First-principles data

A 2D slab of PtPdS4 (biaxial in-plane strain ε = +3%) was studied in DFT (r2SCAN), where its ionization energy equals 6.48 eV.

A 2D slab of ordered Bi2Se1.5S1.5 was studied in r2SCAN+rVV10, where its ionization energy equals 4.93 eV.

Within HSEsol, a 2D slab of SnSSe (remark: doubtful) is found to have an ionization energy of 6.82 eV.

A sheet of Hf3TiSSe7 was studied in BLYP, where its ionization energy equals 5.12 eV.

A 2D slab of molybdenum(IV) sulfide was studied in DFT (PBE), where its ionization energy equals 5.94 eV.

A 2D slab of In3GaSe3S was studied in DFT (PBEsol) (remark: doubtful), where its ionization energy equals 6.01 eV.

Within DFT (PBEsol), a sheet of HfSe3 (on the lattice of HfTe3) is found to have an ionization energy of 5.31 eV.

Within HSE06@PBE, a 2D slab of MoSeTe (-3% uniaxial strain along the shortest lattice vector) (remark: doubtful) is found to have an ionization energy of 4.86 eV.